{"compound": "bare W(110)", "system": "reaction AlEt3 → C6H14Al* + H* (by C-H scission; AlEt3 = triethylaluminium) at a full inhibitor layer of butanethiol (bound by BuSH → C4H9S* + ½ H2; 6.1 per nm²), less one molecule per cell,, 1.48 nm² cell, gas at 10 Pa", "method": "transition-state theory on optB88-vdW//r2SCAN+rVV10", "remark": "not checked against measurements; from a constrained structure, not a true saddle; its electronic state is in doubt; the inhibitors move aside, over an unknown barrier; the reference layer relaxed to a lower form; the top may be a constrained point on the way into the layer; with estimated vibrations", "Arrhenius activation energy for reaction from the adsorbed state (250 °C) [eV]": 1.35, "log10 of the rate constant from the adsorbed state in s⁻¹ at 250 °C": -2.9}
{"compound": "amorphous HfO2 film surface with an areal OH density of 6.7/nm²", "system": "reaction O-H* + Hf(MeCp)2Me(OMe) → O-Hf(MeCp)2Me* + MeOH (Hf(MeCp)2Me(OMe) = methoxo(methyl)bis(methylcyclopentadienyl)hafnium) at a full inhibitor layer of ethanol (bound by EtOH + OH* → C2H5O* + H2O; 5.9 per nm²), 1.19 nm² cell, gas at 10 Pa", "method": "transition-state theory on rev-vdW-DF2//r2SCAN+rVV10", "remark": "not checked against measurements; a surface atom is drawn up, over an unknown barrier; an unconfirmed saddle; one patch of a glass that a learned potential made; with estimated vibrations", "Arrhenius activation energy for reaction from the adsorbed state (250 °C) [eV]": 2.78, "log10 of the rate constant from the adsorbed state in s⁻¹ at 250 °C": -16.0, "log10 of the back-reaction rate constant in s⁻¹ at 250 °C": 5.0, "log10 of the reaction probability per surface collision at 250 °C": -28.9}
{"compound": "bare (0001) face of ruthenium", "system": "reaction Ta(NtBu)(NMe2)3 → C10H26N4Ta* + H* (by C-H scission; Ta(NtBu)(NMe2)3 = (tert-butylimido)tris(dimethylamido)tantalum) at a full inhibitor layer of butanethiol (bound by BuSH → C4H9S* + ½ H2; 5.7 per nm²), less one molecule per cell,, 1.57 nm² cell, gas at 10 Pa", "method": "transition-state theory on rev-vdW-DF2//r2SCAN+rVV10", "remark": "not checked against measurements; an unconfirmed saddle; with estimated vibrations", "Arrhenius activation energy for reaction from the adsorbed state (250 °C) [eV]": 2.33, "log10 of the rate constant from the adsorbed state in s⁻¹ at 250 °C": -13.6, "log10 of the back-reaction rate constant in s⁻¹ at 250 °C": 8.6, "log10 of the reaction probability per surface collision at 250 °C": -28.1}
{"compound": "hydroxylated α-cristobalite SiO2(101) (4.9 single silanols/nm²)", "system": "reaction O-H* + Ru(tmm)(CO)3 → O-Ru(CO)3(tmm·H)* (Ru(tmm)(CO)3 = tricarbonyl(trimethylenemethane)ruthenium) at a full inhibitor layer of (dimethylamino)trimethylsilane (bound by SiMe3(NMe2) + H* → SiC3H9* + C2H7N; 2.5 per nm²), less one molecule per cell,, 1.63 nm² cell, gas at 10 Pa", "method": "transition-state theory on optB88-vdW//r2SCAN+rVV10", "remark": "not checked against measurements; with estimated vibrations", "Arrhenius activation energy for reaction from the adsorbed state (250 °C) [eV]": 1.10, "log10 of the rate constant from the adsorbed state in s⁻¹ at 250 °C": 1.6, "log10 of the back-reaction rate constant in s⁻¹ at 250 °C": 2.9, "log10 of the site-normalised forward rate (s⁻¹) at 250 °C, reverse step neglected": -3.8}
{"compound": "bare TiN(100) surface", "system": "reaction Ru(tmm)(CO)3 → Ru(tmm)(CO)2* + CO* (Ru(tmm)(CO)3 = tricarbonyl(trimethylenemethane)ruthenium) at a full inhibitor layer of octylphosphonic acid (bound by OctPO3H2 → PC8H18O3* + ½ H2; 5.0 per nm²), less one molecule per cell,, 1.78 nm² cell, gas at 10 Pa", "method": "transition-state theory on r2SCAN+rVV10", "remark": "not checked against measurements; from a constrained structure, not a true saddle; its electronic state is in doubt; with estimated vibrations", "Arrhenius activation energy for reaction from the adsorbed state (250 °C) [eV]": 3.42, "log10 of the prefactor of the reaction from the adsorbed state in s⁻¹ at 250 °C": 11.3, "log10 of the rate constant from the adsorbed state in s⁻¹ at 250 °C": -21.6}
{"compound": "bare (111) face of copper", "system": "reaction [C3H4F3S]* + HfCl4 → Cl* + [C3H4F3S]HfCl3 at a full inhibitor layer of CF3C2H4SH (bound by CF3C2H4SH → C3H4SF3* + ½ H2; 6.1 per nm²), 1.48 nm² cell, gas at 10 Pa", "method": "transition-state theory on optB88-vdW//r2SCAN+rVV10", "remark": "not checked against measurements; a higher saddle may lie on the way; a surface atom is drawn up, over an unknown barrier; an inhibitor lifts off the surface, over an unknown barrier; from a constrained structure, not a true saddle; the products lie above the transition state; with estimated vibrations", "Arrhenius activation energy for reaction from the adsorbed state (250 °C) [eV]": 2.08, "log10 of the rate constant from the adsorbed state in s⁻¹ at 250 °C": -7.3, "log10 of the reaction probability per surface collision at 250 °C": -20.7}